scalar-relativistic r²SCAN gives a free pair of neutral thallium and lead atoms (spin-polarized (unrestricted), lowest state found) a Nα − Nβ at R = 1 Å of 1, a Nα − Nβ at R = 1.1 Å of 1, a Nα − Nβ at R = 1.2 Å of 1, a Nα − Nβ at R = 1.3 Å of 1, a Nα − Nβ at R = 1.4 Å of 1 and a Nα − Nβ at R = 1.5 Å of 1. r²SCAN+rVV10 on rescaled r²SCAN geometries gives hydrogen trapped by the vanadium vacancy in VN (vanadium nitride) (P-6m2) (nearest neighbors of H: 1 N) (remark: not checked against measurements) a binding energy of interstitial hydrogen to the vacancy excluding ZPE (positive for attraction) of 0.53 eV and a H–vacancy binding energy (relative to interstitial H, positive for attraction, with r2SCAN ZPE correction) of 0.55 eV. r2SCAN predicts that W on Hf's site in HfZrO4 (Pc) (net spin 1 μB at charge +1 and 2 μB at charge 0) (remark: such energies were too low in their lab check) has an Eem^vert (e⁻ capture, initial q = +1) of 0.86 eV and a vertical photoionization energy for electron emission from charge state 0 of 2.56 eV. LDA predicts that a superlattice of alternating rutile TiO2 and ZrO2 layers in the (101) orientation (alternating 2 and 1 cation planes, zero stress, space group P21/c, ideal rutile axes) (remark: not checked against measurements; the rutile cell can't hold a distortion that may lower it) has a lattice parameter along the a axis of 4.621 Å, a lattice constant b of 4.649 Å, a cell length c of 3.029 Å, a unit-cell volume per formula unit (V/Z) of 32.54 Å3 and a greatest deviation of any interaxial angle from 90° of 0.2 deg. r²SCAN+rVV10 gives Ru_4 on the α-cristobalite SiO2(101) surface, surface F concentration 4.9 nm⁻² (remark: this method missed its lab check; reactions weren't searched for, so a lower one may exist) an energy of the surface-bond-breaking configuration relative to the lowest-energy intact configuration of -0.70 eV. LAK with a full core hole on r²SCAN geometries predicts that an O atom (neighbours Ga at 1.84 Å (which has 4 O), Ga at 1.85 Å (4 O), In at 2.15 Å (6 O)) in InGaZnO4 quenched into the amorphous state at 3 K ps⁻¹ (quenched sample no. 2, free of defects, convolved with a 1 eV broadening function, energies calibrated on the observed peak of ZnO) (remark: not checked against measurements; a learned potential made the glass) has an absolute height of the 1st of 4 peaks in the oxygen K-edge absorption spectrum of 0.90 Mb, a σ_abs at O K-edge peak 2 of 4 of 0.80 Mb, an O K-edge XAS peak height (absolute cross section, 3rd of 4 peaks) of 0.92 Mb and a σ_abs at the 4th of 4 O K-edge maxima of 0.41 Mb. transition-state theory on r²SCAN+rVV10 predicts that bis(ethylcyclopentadienyl)ruthenium adsorbed on a full inhibitor layer of methanesulfonic acid (bound by MeSO3H → CH3SO3* + ½ H2; 5.7 per nm²) on bare Ru(0001) (1.57 nm² cell, gas at 10 Pa) (remark: not checked against measurements; the reference layer relaxed to a lower form; with estimated vibrations) has a lg θeq for molecular adsorption at 250 °C, with no reactions considered of -7.1. transition-state theory on HSE06-D3(BJ)//r²SCAN+rVV10 gives (cyclopentadienyl)tris(dimethylamido)hafnium adsorbed on a full inhibitor layer of aniline (bound by aniline + OH* → C6H6N* + H2O; 4.2 per nm²) on amorphous HfO2 surface bearing 6.7 OH groups per nm² (simulation cell cross-section 1.19 nm²) (remark: not checked against measurements; one patch of a glass that a learned potential made; with estimated vibrations) a log10 of the first-order rate constant for molecular desorption in s⁻¹ at 150 °C of 11.0 and a log10 of the first-order rate constant for molecular desorption in s⁻¹ at 250 °C of 12.6. PBE0-D3(BJ)//ωB97X-D3(BJ) gives the gas-phase dissociative ionization e⁻ + Zr(NMe2)2 → Zr(NMe2) + NMe2⁺ + 2 e⁻ (remark: not checked against measurements; a ground state's spin is unsure; the ion is taken intact, though it has a lower isomer) a thermodynamic threshold energy at 0 K of 12.55 eV. PBEsol predicts that polar orthorhombic (Pca21) HfO2 with Er on 6.25% of the cation sites and compensating vacancies on 1.56% of the O sites ((001) film at -2% biaxial strain, one quasi-random Hf30Er2O63 cell, single domain, axis 1 the long one and 3 along the polarization as counted from fluorite) (remark: not checked against measurements) has a C44 of 88 GPa, a C55 of 91 GPa and a C66 of 134 GPa. binary-encounter-Bethe (BEB) theory on Hartree-Fock orbitals with an ωB97M-V threshold predicts that gaseous VOBr3 (name: tribromooxovanadium) (remark: not checked against measurements; Hartree-Fock's electronic state may differ from DFT's) has an ionization rate constant Kiz for Maxwellian electrons at Te = 2 eV of 2.7e-16 m³/s, an ionization rate constant Kiz for Maxwellian electrons at Te = 3 eV of 2.6e-15 m³/s, an ionization rate constant Kiz for Maxwellian electrons at Te = 5 eV of 1.9e-14 m³/s and an ionization rate constant Kiz for Maxwellian electrons at Te = 10 eV of 1e-13 m³/s. r²SCAN with semicore states predicts that an O atom (bonded to 3 In and 1 Zn at 2.02 to 2.23 Å) in amorphous In-Ga-Zn-O (In:Ga:Zn = 1:3:2) (pristine structure from quench run 2) (remark: such values missed their lab check; a learned potential made the glass) has an oxygen-17 quadrupolar coupling C_Q of -2.16 MHz. LAK + Landauer transport predicts that interstitial H solute at the asymmetric 52.2° Σ75 (3 -4 0)/(2 -11 10) boundary in fcc Cu (site ranked 2 of 151 by stability with a machine-learned interatomic potential (1 = most stable), 1.04 solute atoms/nm²) (remark: the same calculation in r2SCAN missed its lab check on pure metals' clean boundaries) has a ΔRA relative to the clean boundary of 0.029 fΩ m², a specific resistance (resistance × area) of 0.231 fΩ m², a mean electron reflection probability of 21.2 % and a ballistic Landauer conductance per unit area of 0.9190 ×10¹⁵ S/m². r²SCAN on r²SCAN+rVV10 geometries gives a C atom (bonded to 2 H and C, and to Al of the surface) of intact adsorbed C2H4 on clean AlN(10-10) (adsorbate coverage of 1.08 per nm²) a ground-state q_Bader(C) of -0.63 e, a q_Bader(C) with the core hole (hole charge included) of -1.29 e and an increase in the adsorbate's Bader electron population with the core hole (an overestimate of the charge transfer) of 0.30. HSE06 ΔSCF on r²SCAN geometries predicts that an In atom (neighbours O at 2.04, 2.06, 2.12, 2.19 and 2.43 Å; nearest metal In at 3.13 Å; 2.64 Å from the defect) at an O vacancy (charge +2; the missing O was bonded to 4 In; nearest metals In at 2.5 Å, In at 2.6 Å, In at 2.6 Å, In at 2.8 Å and In at 3.3 Å) in In2O3 in the amorphous phase (remark: not checked against measurements; a learned potential made the glass; without the cell's charged background, about 0.2 eV higher per unit of positive charge) has a ΔBE(In 3d) relative to the In mean in the defect-free film of 0.47 eV. r2SCAN predicts that an H atom (neighbours Zn at 1.65 Å (which has 3 O), In at 2.03 Å (5 O); nearest O at 2.57 and 2.77 Å) at interstitial H (charge -1; as H on metal; nearest metals Zn at 1.6 Å, In at 2.0 Å, In at 3.3 Å, Ga at 3.4 Å and In at 3.6 Å) in amorphous In-Ga-Zn oxide (In:Ga:Zn = 2:2:1) (remark: such values missed their lab check, which had only other elements; a learned potential made the glass; usually not the lowest form at this charge; includes a lasting rearrangement of the glass) has a ²H quadrupolar coupling constant (C_Q) of 0.065 MHz and an asymmetry parameter η of the electric field gradient tensor of 0.17. LAK on r²SCAN geometries gives InP:S (F-43m, N_S = 6.1×10²⁰ cm⁻³, 3.12% of P sites) (periodically repeated neutral impurity, at the pure host's r2SCAN+rVV10 lattice constants, SOC not included) (remark: not checked against measurements; the Fermi level is uncertain; the sampled k-points may miss some valleys) a height of the Fermi level above the conduction band bottom of 0.870 eV. harmonic transition-state theory on optB88-vdW//rev-vdW-DF2 predicts that the reaction CH3N(CH2)NH2* + O* → CH3N(CH)NH2* + OH* on W(110) (remark: the same calculation in rev-vdW-DF2 missed its lab check on barriers) has a log10 of the forward rate constant in s⁻¹ at 200 °C, per site at unit coverages of -0.3, a log10 of the forward rate constant in s⁻¹ at 300 °C, per site at unit coverages of 2.1, a log10 of the forward rate constant in s⁻¹ at 400 °C, per site at unit coverages of 3.7 and a log₁₀(k_−1/s⁻¹), reverse step, per site with θ = 1 for each reacting adsorbate, T = 300 °C of 7.1. r2SCAN gives an O atom (neighbours Ga at 1.97 Å (which has 4 O), Ga at 2.02 Å (5 O), In at 2.17 Å (6 O), Ga at 2.24 Å (4 O); 2.66 Å from the defect) at an O vacancy (charge +1; the missing O was bonded to 3 Ga; nearest metals Ga at 1.6 Å, Ga at 1.9 Å, Ga at 2.2 Å, In at 3.2 Å and Ga at 3.7 Å) in amorphous In-Ga oxide (In:Ga = 1:2) (remark: not checked against measurements; a learned potential made the glass; this form is never the stable one in HSE06) a ¹⁷O isotropic hyperfine coupling constant of -115 MHz, a principal ¹⁷O hyperfine coupling constant of smallest magnitude of -95.0 MHz, a ¹⁷O hyperfine principal value (intermediate in magnitude) of -96.0 MHz and an oxygen-17 principal hyperfine parameter A of largest magnitude of -155 MHz. HSE06 gives monoclinic (P21/c) ZrO2 with Si on 6.25% of the cation sites and Ti on 6.25% of the cation sites (stress-free, one quasi-random Zr28Si2Ti2O64 cell) (remark: not checked against measurements; the monoclinic phase is strongly distorted) an ε∞ (mean) of 4.50. RPA@PBEsol//r²SCAN+rVV10 gives TiCl4 adsorbed on fluorinated β-Ga2O3(010), with 2.9 terminal F and 8.7 bridging F per nm² (coverage 0.73 per nm², intact) (remark: not checked against measurements; the surface is metastable, as it has a lower form) an energy of adsorption, negative when adsorption is favorable of -1.19 eV. HSE06 predicts that an O vacancy with added 2 H near the interface of amorphous Al2O3 on bixbyite In2O3(001) (0.1 Å into the amorphous Al2O3 from interface 1) (remark: one site in one model; a nearby site is lower; a lower state of another sort isn't counted; a lower structure may be missing; the passivant doesn't stay bonded at the defect; binding against interstitial H probably comes from the glass's unlike sites, not an attraction; the defect moves or rebonds away from this site; includes a wider rearrangement of the stack; an unsure charge correction; not checked against measurements) has a binding energy (positive if bound) relative to 2 separate atoms of interstitial H 4.9 Å into the amorphous Al2O3 (Fermi level at mid-gap of bixbyite In2O3) of 0.99 eV. r2SCAN predicts that CaPtAs (I41md) (r2SCAN structure) has a ballistic conductance per unit area across the (001) plane of 0.170 ×10¹⁵ S/m², a ballistic conductance per unit area across the (100) plane of 0.328 ×10¹⁵ S/m², a ballistic conductance per unit area across the (110) plane of 0.368 ×10¹⁵ S/m², a ballistic conductance per unit area across the (101) plane of 0.328 ×10¹⁵ S/m² and a ballistic conductance per unit area across the (111) plane of 0.367 ×10¹⁵ S/m². transition-state theory on r²SCAN+rVV10 gives the reaction Si-H + H2S → Si-SH + H2 of one molecule with one Si-H bond in a-SiN:H with 20 at.% H (Si44N62H26 model) (attack at Si bearing 2 H and 2 N, leaving H attached to 1 Si, one 1.48 Å bond chosen as representative) (remark: not checked against measurements; the glass is a bond-switching model; other bonds change too; may be several orders of magnitude too high; includes the molecule's move from another atom, where it may react more easily; no tunnelling or back reaction) a log10(k/s⁻¹) at 25 °C, with the molecule already next to the bond of -4.2. LAK on r²SCAN geometries predicts that a Zn atom (bonded to 4 O; 3.67 Å from the defect) at interstitial H (charge -1; as H on metal; nearest metals Zn at 1.7 Å, In at 1.9 Å, Zn at 2.6 Å, Zn at 2.8 Å and Zn at 3.2 Å) in a-InZnO (In:Zn = 1:3) (remark: such values missed their lab check; a learned potential made the glass; usually not the lowest form at this charge) has a ⁶⁷Zn quadrupolar coupling constant C_Q of -21.1 MHz. ωB97X-D3(BJ) gives gaseous IrCp(C2H4)(CO)⁻ (doublet, anion of: carbonyl(cyclopentadienyl)(ethylene)iridium) (remark: the ion is at best metastable) a stockholder (Hirshfeld) charge on Ir of 0.09 e, a q_Hirshfeld(Cp) of -0.38 e, a Hirshfeld charge on the C2H4 ligand of -0.32 e, a total Hirshfeld charge of the carbon monoxide ligand of -0.40 e, a Hirshfeld atomic spin population of iridium of 0.29 and a Hirshfeld spin population ρs(Cp) of 0.12. r²SCAN with HSE06 band edges gives Ti_La in hexagonal lanthanum oxide (at the chemical-potential limit giving the lowest formation energy, Δμ(Ti) = -0.27 eV, Δμ(La) = -1.02 eV (elemental references)) (remark: an unsure finite-size correction; not checked against measurements) a formation energy at the VBM for charge state -4 of 21.08 eV and a formation energy at the VBM for charge state -5 of 26.19 eV. r2SCAN predicts that vacancy-mediated chlorine diffusion on the oxygen sublattice in rutile tin dioxide (P42/mnm) (path: the lowest for long-range travel, charge +3) (remark: not checked against measurements) has a diffusion barrier of 1.83 eV. RPBE//r²SCAN+rVV10 predicts that the reaction Cl* + H* → HCl(g) (recombinative desorption) at neighbouring atoms of two dimers in one row (Si-Cl and Si-H) on Si(001)-2×1 surface with a single subsurface As atom beneath the reactive site, otherwise clean (periodic surface cell, 2.36 nm²) (remark: r2SCAN+rVV10 missed its lab check on barriers; no saddle was found) has an E_act of 2.28 eV. CCSD(T)//ωB97X-D3(BJ) predicts that the gas-phase dissociative electron attachment e⁻ + OsBr → Os⁻ + Br (remark: not checked against measurements; includes a large, rough spin-orbit shift) has a thermodynamic threshold energy at 0 K of 1.92 eV. ωB97M-V/SMD//B3LYP-D4 with 12 explicit outer waters and a learned potential's vibrations gives the aqueous conversion of [Zr(C2H3O2)(OH)(H2O)6]²⁺ (square antiprismatic, singlet, ligand bound by 1 carboxyl O) to [Zr(C2H3O2)(OH)(H2O)5]²⁺ (dodecahedral, singlet, ligand bound by 2 carboxyl O) (balanced by liquid water; ligand, in any protonation state: acetate) (remark: not checked against measurements; unsure by about 10 kJ/mol) a standard-state Gibbs free energy change (25 °C) of 9.0 kJ mol⁻¹. LAK on r²SCAN geometries gives cubic SiC (3C, F-43m) with 3.12% of the silicon atoms replaced by nitrogen (1.5×10²¹ cm⁻³) (without spin-orbit coupling, r2SCAN cell size and shape kept as before doping, periodically spaced neutral dopants, local point group 3m) (remark: not checked against measurements) a doping-induced shift of the lowest sublevel of the split Ec (minority spin, ↓) of -0.089 eV, a spectral weight of the lowest level of the split conduction band edge (minority spin) of 21 %, an energy shift on doping of the second-lowest component of the split conduction band minimum in the minority-spin channel of 0.147 eV, a spectral weight of the second-lowest minority-spin level derived from the conduction-band edge of 65 %, a shift on doping of the third-lowest level into which the conduction band edge splits (minority spin) of 0.349 eV and a spectral weight of the third-lowest level into which the conduction band edge splits (minority spin) of 9 %.